{"compound": "BaSn3", "space_group": "Pm-3m", "method": "GGA-PBE", "magnetization M [Bohr magnetons per atom]": 0.00}